DFT results

ZrICl (P1, No. 1), ordered, space group Cm by rVV10 → E − E(C2/m ordering) 37.32 meV per atom